When a single HF molecule on free-standing 1L h-BN with a triangular N-centred four-atom vacancy whose 6 edge atoms are replaced by O is calculated with transition-state theory on r2SCAN+rVV10 (remark: not checked against measurements; rough, by a factor of ten or more; no tunnelling), the log10 of the permeation rate per pore in s⁻¹ from the gas at 1 bar and 25 °C is 3.6, the common logarithm of the kinetic prefactor in s⁻¹ for transmission through one opening from gas at 1 bar and 25 °C is 4.4, the log10 of the permeation rate per pore in s⁻¹ from the gas at 1 bar and 400 °C is 4.6 and the common logarithm of the kinetic prefactor in s⁻¹ for transmission through one opening from gas at 1 bar and 400 °C is 5.0.